| crystal | symmetry | functional | remark | elastic stiffness c44 [GPa] | Hill-averaged Poisson ratio | speed of sound (longitudinal, polycrystalline) [km/s] | polycrystalline transverse sound velocity [km/s] | Debye characteristic temperature from elastic data [K] |
|---|---|---|---|---|---|---|---|---|
| Co<sub>2</sub>PtAl<sub>3</sub> | P4/mmm, #123 | MACE-MPA-0 (machine-learned potential) | doubtful: it relaxed to a cell whose proportions differ from the given one's by over 8% | 108.0 | 0.336 | 5.766 | 2.863 | 411.6 |